DFT results

Within r2SCAN meta-GGA, CaAu4Al8Si [P4mm] is found to have a Fermi-level density of states g(EF) in the presence of SOC of 0.26 per eV per atom. Within r2SCAN meta-GGA, Y₄Mg₃Al [R3̄m, no. 166] is found to have an interband ε2 at 3 eV of 12 and an interband ε2 at 5 eV of 5.2. ZrZnAl₄ [Cmmm, no. 65] was studied in r2SCAN meta-GGA, where its resistivity–mean free path product along the worst axis equals 20.7 ×10⁻¹⁶ Ω m². Sr₃Ca₅Mn₈O₂₁ [P1, no. 1] was studied in r²SCAN+U, where its magnetization equals 0.78 T and its spin polarization at the Fermi level equals 100 %. C₁₃H₉NOS [P2₁, no. 4] was studied in r²SCAN+SOC, where its r2SCAN gap with SOC equals 2.63 eV. Within r2SCAN meta-GGA, SrRuO₄ [I4₁/amd, no. 141] is found to have a Pugh's ratio B/G of 3.52, a compressional wave velocity of 4.60 km s⁻¹, a sound velocity vT (shear mode) of 2.09 km s⁻¹, an average sound speed v_avg of 2.36 km s⁻¹, a TD of 275 K and a κ_min of 0.75 W/(m K). Within r2SCAN meta-GGA, Y2Co2SnGeC [Cm] is found to have an electric field gradient Vzz at Sn of 13.0 ×10²¹ V/m², an asymmetry parameter of the electric field gradient at Sn of 0.06, an electric field gradient Vzz at Ge of 10.8 ×10²¹ V/m², an asymmetry parameter of the electric field gradient at Ge of 0.16, a Ge quadrupolar coupling constant CQ (absolute value) of 51.4 MHz and a highest pure quadrupole resonance frequency of germanium of 8.55 MHz. Within r2SCAN meta-GGA, CsC₄O₃N₂H₄I [P1̄, no. 2] is found to have an energy above the hull (EAH) of 79 meV/atom, an E_coh of 4.73 eV atom⁻¹, a density of 2.71 g/cc and a formation enthalpy with spin-orbit coupling of -0.741 eV atom⁻¹. Nb₅RuPt₄ [P4/mmm, no. 123] was studied in r2SCAN meta-GGA, where its g(EF) equals 0.76 per eV per atom. Within r2SCAN meta-GGA, Pt₃Sb [Cmmm, no. 65] is found to have a Fermi-level density of states g(EF) in the presence of SOC of 0.64 per eV per atom. Within r²SCAN+rVV10, Sr₃La₂UAs₆ [C2/m, no. 12] is found to have a ΔE(VB1–VB2) of 0.18 eV. Na9O2Br3 [P-3m1] was studied in r2SCAN meta-GGA, where its ΔE(VB1–VB2) equals 2.41 eV. Within r2SCAN meta-GGA, Nb₁₄VGa [P4/mmm, no. 123] is found to have a Nb 4d electron count per atom (filled states) of 4.2, an occupied Nb 4d band centre relative to EF of -1.77 eV, a V 3d electron count per atom (filled states) of 3.8, an occupied V 3d band centre relative to EF of -1.37 eV, a Ga 4s electron count per atom (filled states) of 1.1 and an occupied Ga 4s band centre relative to EF of -7.12 eV. Hf₄GeSiC₂ [P6̄m2, no. 187] was studied in r2SCAN meta-GGA, where its Hf 5d contribution to N(EF) in states per eV per Hf atom equals 0.51, its Ge 4s contribution to N(EF) in states per eV per Ge atom equals 0.012, its Ge 4p contribution to N(EF) in states per eV per Ge atom equals 0.23, its Si 3p contribution to N(EF) in states per eV per Si atom equals 0.23 and its C 2p contribution to N(EF) in states per eV per C atom equals 0.051. Within r2SCAN meta-GGA, ScNi₂In [Fm3̄m, no. 225] is found to have a bare intraband plasma frequency ħω_p of 5.35 eV, a lowest-energy plasmon of 13.50 eV, a plasmonic figure of merit −ε′/ε″ at 633 nm of 0.22, a solar absorptance of an opaque sample of 42 %, a T_lum (film thickness 10 nm) of 35 % and a ⟨ε2^inter⟩ (800–2500 nm) of 24. CeMo2SbO9 [C2/c] was studied in r²SCAN+U, where its magnetization equals 0.053 T. Within r2SCAN meta-GGA, BaScHO₂ [P3₂21, no. 154] is found to have an average Bader volume of Ba of 23.4 Å3, an average Bader volume of Sc of 8.9 Å3, an average Bader volume of O of 14.5 Å3 and an average Bader volume of H of 10.6 Å3. Sr₂MgAg₃Zn₄ [P4̄m2, no. 115] was studied in r2SCAN meta-GGA, where its elastic stiffness constant C11 equals 63.1 GPa, its elastic stiffness constant C12 equals 38.2 GPa, its elastic stiffness constant C13 equals 49.3 GPa, its elastic stiffness constant C33 equals 74.9 GPa, its elastic stiffness constant C44 equals 20.2 GPa and its elastic stiffness constant C66 equals 15.1 GPa. Sr₂PdSn₆ [Amm2, no. 38] was studied in r2SCAN meta-GGA, where its enthalpy of formation equals -0.48 eV atom⁻¹. Within r²SCAN+U, Cu₂FeF₆ [P2₁/c, no. 14] is found to have an effective mass of electrons of 37.00 m_e. La₄Ga₂O [I4/mmm, no. 139] was studied in r2SCAN meta-GGA, where its electric field gradient Vzz at Ga equals -2.37 ×10²¹ V/m², its asymmetry parameter of the electric field gradient at Ga equals 0.00, its Ga quadrupolar coupling constant CQ (absolute value) equals 9.80 MHz, its highest pure quadrupole resonance frequency of gallium equals 4.90 MHz, its electric field gradient Vzz at O equals 5.13 ×10²¹ V/m² and its asymmetry parameter of the electric field gradient at O equals 0.00. Pd2Cu4Au3 [C2/m] was studied in r2SCAN meta-GGA, where its reflectivity at 450 nm equals 53 %, its reflectivity at 550 nm equals 60 %, its reflectivity at 633 nm equals 63 % and its reflectivity at 650 nm equals 63 %. Within r²SCAN+U+rVV10, LiMoBr6 [C2/m] is found to have a hole effective mass along a direction 9° from [101̄] of 2.0 m_e, a hole effective mass along b of 3.3 m_e and a hole effective mass along a direction 8° from [101] of 3.8 m_e. LaZnGe2 [P21/m] was studied in r2SCAN meta-GGA, where its enthalpy of formation equals -0.60 eV atom⁻¹.